First-principles data

Rb2GeBr4 (I4/mmm), on the lattice of Cs2GeBr4
functional: r2SCAN
bulk modulus: 11 GPa

titanium tantalum molybdenum carbide Ti2TaMoC3 (P1, triclinic)
functional: r2SCAN
crystal density: 8.239 g/cm³
nearest-neighbor distance averaged over all atoms: 2.109 angstrom